Computed values

Formula & System & Theory & Remark & Lower limit of log10 of the uptake-rate ratio Mo(110)/SiO2 at 150 °C & Lower limit of log10 of the uptake-rate ratio Mo(110)/SiO2 at 250 °C & Lower limit of log10 of the uptake-rate ratio Mo(110)/SiO2 at 350 °C & Maximum log10 ratio of uptake rates, Mo(110) over SiO2, at 150 °C (upper bound) & Maximum log10 ratio of uptake rates, Mo(110) over SiO2, at 250 °C (upper bound) & Maximum log10 ratio of uptake rates, Mo(110) over SiO2, at 350 °C (upper bound) \\
\hline
Mo(110) (clean) vs. a-SiO2 (4.1 OH nm⁻²) & initial uptake of HfCl4 after the inhibitor butanal (100 Pa; a layer with a one-molecule gap in each cell wherever it stays), precursor at 10 Pa & transition-state theory on optB88-vdW//r²SCAN+rVV10 (no better than guessing on published processes) & r2SCAN+rVV10 missed its lab check on sticking probabilities; first steps on ideal surfaces, not a film's selectivity; one patch of a glass that a learned potential made; the limits are for a further step that takes 1 s or no time; the slab has a lower form; this approach missed its lab check on selectivity; uptake on Mo(110) may be too high & -12.4 & -13.3 & -13.9 & -6.4 & -6.0 & -5.6 \\